First-principles data

Calculations on MnSc7V8O32 (manganese scandium vanadium oxide) (space group P1) with DFT-r2SCAN (remark: the magnetic order is undecided) yield a magnetic moment of 0.08 Bohr magnetons per atom.

Calculations on Ba16O48Ti12WZr3 (space group R3m) with DFT-r2SCAN yield a bulk modulus K of 133 GPa.

Calculations on silicon monoselenide (space group Pmna) with DFT-r2SCAN yield a formation energy from the elements of -0.33 eV atom⁻¹.

Calculations on murdochite-type Ni6MnO8 (space group Fm-3m) with DFT-PBEsol yield a bulk modulus K of 188 GPa.